formula  space group  system  functional  remark  result
reaction CNH* → NH* + C* on Sc/Si-terminated ScSi(010) (axes c < a < b)  -  -  RPBE//rev-vdW-DF2  not checked against measurements; the program warned about an electronic state  reaction energy (each species adsorbed separately) 0.57 eV
gaseous PH2(tBu)  -  name: (tert-butyl)phosphine  ωB97X-D3(BJ)  -  zero-point energy 3.823 eV
Ti-alloyed polar Pca2₁ Hf0.5Zr0.5O2 with Ti on 6.25% of cation sites  -  clamped to the polar phase's (111) plane at +2% biaxial strain, in its own lowest orientation, one quasi-random Hf15Zr15Ti2O64 cell  r²SCAN  not checked against measurements  shortest edge of the pseudocubic cell 5.067 Å; middle edge of the pseudocubic cell 5.093 Å; longest edge of the pseudocubic cell 5.331 Å
Pt(001)/P4mm-PbTiO3(001)/Pt(001) junction in short circuit  -  21 cation planes thick, ending in TiO2, fcc Pt strained to fit the film, abrupt single-domain model, planes counted from the interface that the polarization points away from  r2SCAN+rVV10  not checked against measurements  out-of-plane polar cation-anion offset in cation plane 13 0.32 Å; out-of-plane polar cation-anion offset in cation plane 14 0.44 Å; out-of-plane polar cation-anion offset in cation plane 15 0.33 Å; out-of-plane polar cation-anion offset in cation plane 16 0.44 Å; out-of-plane polar cation-anion offset in cation plane 17 0.33 Å; out-of-plane polar cation-anion offset in cation plane 18 0.44 Å
β-Ga2O3  C2/m  vacancy of Ga next to a vacancy of O, charge -1, on the Ga site with 4 O at 1.84 to 1.87 Å, the Ga site with 4 O at 1.84 to 1.87 Å, the O site with 3 Ga at 1.84 to 1.94 Å and the Ga site with 4 O at 1.84 to 1.87 Å, atom: Ga with 6 O at 1.88 to 2.19 Å, part of the defect  HSE06 ΔSCF on r2SCAN geometries  such values missed their lab check, which had only other elements  core-level Ga 2p binding-energy shift (relative to the mean over Ga's sites in the perfect crystal) -0.94 eV
reaction Ta(CH3)3Cl2(g) + 5 SiH2I2(g) → TaSi2(s) + 5/2 SiI4(g) + 1/2 SiCl2(g) + 3 H2(g) + 3 CH4(g) + HCl(g)  -  -  ωB97M-V with measured sublimation enthalpies and rev-vdW-DF2's formation energy of the solid  this method missed its lab check  reaction enthalpy at 298 K -2.75 eV
pristine C54-TiSi2(001)  -  HfCl4 adsorbed on a full inhibitor layer of acetic acid (bound by AcOH → C2H3O2* + H*; 3.2 per nm²), 1.57 nm² cell  r2SCAN+rVV10  the slab has a lower form  shortest distance from the molecule's Hf to an inhibitor's O 2.09 Å; height of the precursor's Hf above the undisturbed layer's top heavy atom -0.6 Å; net Bader charge of the adsorbed molecule -0.16 e
N_O in low-density a-InGaZnO4 (5.53 g/cm³)  -  at an O site originally bonded to Ga at 1.86 Å, Zn at 1.96 Å, In at 2.11 Å  r²SCAN  a learned potential made the glass; not checked against measurements, and a related check on crystals missed; a single hole may be bound too weakly; one site in one model  transition level below conduction band (+1/0) 0.80 eV; transition level below conduction band (0/-1) 0.61 eV; transition level above valence band (+1/0) 0.73 eV; transition level above valence band (0/-1) 0.91 eV
α-cristobalite SiO2(101) with 4.9 F per nm²  -  etch step (*O)SiF3 + *Si-F → *O-*Si + SiF4(g) (SiF4 leaving, with a neighbour's F; once the site has reacted with 2 HF), 1.63 nm² cell  transition-state theory on r2SCAN+rVV10  this method missed its lab check on barriers; a lower path may exist  log10 of the rate constant of crossing the barrier in s⁻¹ (25 °C) -39.0; log10 of the rate constant of crossing the barrier in s⁻¹ (250 °C) -17.2; log10 of the rate constant of crossing the barrier in s⁻¹ (600 °C) -5.5
reaction Pt(CH3)2(cod)(g) + 1/2 Si2Cl6(g) → PtSi(s) + CH2CHCCH(g) + 1/2 C2H4(g) + 3/2 C2H2(g) + 2 CH3(g) + 3 HCl(g)  -  cod: 1,5-cyclooctadiene  ωB97M-V with measured sublimation enthalpies and rev-vdW-DF2's formation energy of the solid  this method missed its lab check  reaction enthalpy at 298 K 9.32 eV
bulk solid MgF2  P42/mnm  etch reaction MgF2(s) + HCOOH(g) → MgF(HCOO)(g) + HF(g)  rev-vdW-DF2//r2SCAN+rVV10  only r2SCAN+rVV10 has a lab check's verdict  overall reaction energy per atom removed 3.45 eV
one Pt atom on free-standing monolayer 1H-TaS2 with O in place of one S of the upper face  -  -  RPBE on rev-vdW-DF2 geometries  the same calculation in r2SCAN+rVV10 missed its lab check  binding energy (at its deepest site, against the free atom, positive if bound) 3.51 eV; energy relative to the free atom (at the transition state for passing through) -0.96 eV; energy relative to an adatom on the pristine sheet (at its deepest site) -0.43 eV; energy relative to an adatom on the pristine sheet (at the transition state for passing through) 2.12 eV
gaseous SnI  -  name: tin monoiodide  ωB97M-V//ωB97X-D3(BJ)  -  change in the cation's energy on relaxing from the neutral's geometry -0.03 eV; change in the anion's energy on relaxing from the neutral's geometry -0.18 eV
Pca2₁ HfO2 with 12.5% Y on cation sites, compensated by vacancies on 3.12% of O sites  -  stress-free, one quasi-random Hf28Y4O62 cell, uniform polarization reversal with the polar and spacer layers swapping roles  GGA-PBEsol  the same calculation in r2SCAN+rVV10 missed its lab check; real films switch at far lower fields  intrinsic coercive field from the path's steepest slope (forward) 8.7 MV/cm; intrinsic coercive field from the path's steepest slope (backward) 2.8 MV/cm
pristine InP (110) facet  -  C atom (in C2H6Ga; bonded to 3 H and Ga; one of 2 alike) of reacted GaMe3 (split into C2H6Ga (on P) and CH3 (on In)), coverage 0.68 per nm²  PBEsol ΔSCF on r2SCAN+rVV10 geometries  its lab check passed, but had no case like this; other products may be lower  core-level C 1s binding energy (from the vacuum level of the adsorbate-free surface, calibrated to one measured line) 288.87 eV
amorphous oxide of In and Ga in the atomic ratio 3:1  -  O atom (bonded to 2 In and 1 Ga; 2.58 Å from the defect) at an O vacancy holding two H (charge +2; as one H on metal and a hydroxyl; the missing O was bonded to 2 In and 2 Ga; nearest metals Ga at 2.0 Å, In at 2.2 Å, Ga at 2.2 Å, In at 2.7 Å and Ga at 3.4 Å)  HSE06 on r2SCAN geometries  such values missed their lab check; a learned potential made the glass  quadrupole coupling C_Q of ¹⁷O 5.49 MHz
ordered Hf0.5Zr0.5O2  Cmmm, #65  Ge(Zr) defect  HSE06  a charge may not be stable  zero phonon line (electron capture at charge +1) 4.82 eV; relaxation energy (electron capture at charge +1) 1.51 eV; mean phonon energy (electron capture at charge +1) 50 meV; lower bound on the Huang Rhys factor (electron capture at charge +1) 30.1; classical barrier to nonradiative capture (electron capture at charge +1) 1.81 eV; emission peak if radiative (electron capture at charge +1) 3.31 eV
hafnon (HfSiO4)  -  Ge(Hf) defect, in its lowest form at each charge  DD-r2SCAN  not checked against measurements  lowest principal value of the elastic dipole (positive if it expands the crystal) (charge 0) -19.8 eV; middle principal value of the elastic dipole (positive if it expands the crystal) (charge 0) -15.7 eV; highest principal value of the elastic dipole (positive if it expands the crystal) (charge 0) -1.0 eV
gas-phase reaction Ga(iPr-amd) → Ga + iPr-amd  -  iPr-amd: N,N'-diisopropylacetamidinato  PBE0-D3(BJ)  not checked against measurements  bond dissociation enthalpy at 298 K 347.7 kJ/mol; reaction entropy at 298 K and 1 bar 124 J/(mol K)
atomic O adsorbed on a free monolayer of WS2  -  coverage 0.72 per nm²  ωB97M-V//r2SCAN+rVV10  not checked against measurements  adsorption energy (negative if bound) -2.90 eV; adsorption energy (against half a free O2 molecule) -0.22 eV
the reaction Mo((CH3)3CN)2(N(CH3)2)2* → Mo((CH3)3CN)2(CH3NCH2)(N(CH3)2)* + H* on Si-terminated hexagonal MoSi2(10-11)  -  -  harmonic transition-state theory on RPBE//rev-vdW-DF2  further bonds break past the saddle  log10 of the backward rate constant in s⁻¹ (300 °C, per site at unit coverages) -1.4; log10 of the reaction probability per collision from the gas (300 °C) -30.0
wurtzite AlN  -  Ni(i) defect  r²SCAN  -  Bader charge of the Ni atom (defect charge +2) 0.73 e; Bader charge of the Ni atom (defect charge +1) 0.17 e; Bader charge of the Ni atom (defect charge 0) -0.41 e; Bader charge of the Ni atom (defect charge -2) -1.67 e
wet-etch step in which aqueous OH⁻ cleaves the Ge-H bond of the Ge cluster model GeH2(GeH3)-H  -  3 further explicit waters, etchant at 1 mol/L, an alternative to the lowest path found, direct path with no adduct  ωB97M-V/SMD//B3LYP-D4  this method missed its lab check; ωB97M-V's barriers for Ge and SiGe are far above those from measured etch rates  Gibbs energy barrier at 25 °C (largest rise from the reactants or any minimum reached first) 136.1 kJ/mol
Al  Fm-3m, #225  complex of two manganese atoms replacing two aluminum atoms, 108-site supercell  PBEsol on rescaled r2SCAN geometries  the same calculation in r2SCAN missed its lab check on indium's pairs in Cu and Ag; takes r2SCAN's k-mesh correction, which is too large for this functional; may not be converged with the k-mesh  binding energy (of the most stable configuration found, positive if they attract) 0.081 eV
surface reaction Al(N(CH3)2)I2(ads) → AlI2(ads) + N(CH3)2(ads) on the Al termination of Al3Ti(110)  -  -  harmonic transition-state theory on RPBE//rev-vdW-DF2  -  log10 of the forward rate constant in s⁻¹ (200 °C) 5.8; log10 of the forward rate constant in s⁻¹ (300 °C) 7.2; log10 of the forward rate constant in s⁻¹ (400 °C) 8.1; log10 of the backward rate constant in s⁻¹ (300 °C, per site at unit coverages) 6.9; log10 of the reaction probability per collision from the gas (300 °C) -0.4
Mo((CH3)3CN)(NH)* → Mo(NH)* + (CH3)3CN* on the Mo/N-terminated β-Mo2N(001) surface  -  -  r2SCAN+rVV10//rev-vdW-DF2  this method puts whole depositions too far uphill; the program warned about an electronic state  reaction energy (each species adsorbed separately) 1.37 eV
gaseous ZnMe(OPh)  -  name: methyl(phenoxo)zinc  ωB97X-D3(BJ)  -  Hirshfeld charge on the Zn atom 0.57 e; Hirshfeld charge on the methyl ligand -0.18 e; Hirshfeld charge on the phenoxo ligand -0.39 e
reaction Si(OSiH3)F2-OSiH3 + CH3COOH (aq, Si-O cleavage, SiO2 cluster model)  -  3 further explicit waters, etchant at 1 mol/L, associative path  ωB97M-V/C-PCM//B3LYP-D4  this method missed its lab check; in ωB97M-V/SMD it lies below a neighboring minimum, so is no barrier from that side  Gibbs energy of the first transition state relative to the separated reactants (Si-O forms, 25 °C) 47.7 kJ/mol
thiophene adsorbed on bare Co(0001)  -  coverage 1.19 per nm², reacted: its S on 2 Co, 1 of its C on 3 Co, 3 of its C on 1 Co, rearranged, and in the adsorbate 1 S-C bond opened  vdW-DF2  the same calculation in r2SCAN+rVV10 missed its lab check; other products may be lower  reactive adsorption energy from the gas (negative if exothermic) -0.87 eV
gas-phase dissociative ionization e⁻ + InMe(OMe) → InMe + OCH3⁺ (rearranged) + 2 e⁻  -  -  B2GP-PLYP-D3(BJ)//ωB97X-D3(BJ)  not checked against measurements  thermochemical threshold energy at 0 K 9.02 eV
clean (0001) surface of ruthenium  -  reaction Ta(NtBu)(NMe2)3 → Ta(NtBu)(NMe2)2* + NMe2* (Ta(NtBu)(NMe2)3 = (tert-butylimido)tris(dimethylamido)tantalum) at a full inhibitor layer of aniline (bound by aniline → C6H6N* + ½ H2; 1.9 per nm²), less one molecule per cell,, 1.57 nm² cell  r2SCAN+rVV10  -  reacting Ta-N distance at the transition state 2.61 Å; reacting Ta-Ru distance at the transition state 2.65 Å; reacting N-Ru distance at the transition state 2.19 Å
CHCHCHCHCHCHCCH adsorbed on the Cu(111) surface  -  -  rev-vdW-DF2  this method missed its lab check  formation energy (against CH4(g) and H2(g)) 10.67 eV